We ran r²SCAN+rVV10 on the reaction ZrCl4 → ZrCl3* + Cl* on non-crystalline HfO2 with 6.7 surface OH groups per square nanometer (1.19 nm² supercell) (remark: one patch of a glass that a learned potential made) and found that its partial charge of the reacting Hf atom at the transition state from Bader analysis is 2.69 e, its partial charge of the reacting O atom at the transition state from Bader analysis is -1.30 e, its partial charge of the reacting Zr atom at the transition state from Bader analysis is 2.54 e and its partial charge of the reacting Cl atom at the transition state from Bader analysis is -0.76 e.